Computed values

1. pristine TiN(100) compared to amorphous Si₃N₄ bearing NH₂ (4.3 nm⁻²) and NH (4.3 nm⁻²), initial uptake of (2,4-dimethylpentadienyl)(ethylcyclopentadienyl)ruthenium after the inhibitor 3-hexyne (100 Pa; a full layer wherever it stays), at 10 Pa precursor: transition-state theory on optB88-vdW//r²SCAN+rVV10 (no better than guessing on published processes) (remark: r2SCAN+rVV10 missed its lab check on sticking probabilities; first steps on ideal surfaces, not a film's selectivity; one patch of a glass that a learned potential made; the limits are for a further step that takes 1 s or no time; the slab has a lower form; this approach missed its lab check on selectivity; uptake on Si3N4 may be too low; uptake on TiN(100) is rough) lower bound on log₁₀(r_TiN(100)/r_Si₃N₄) at 150 °C -48.3, log10 of the TiN(100)/Si₃N₄ uptake rate ratio, upper limit, at 150 °C -40.3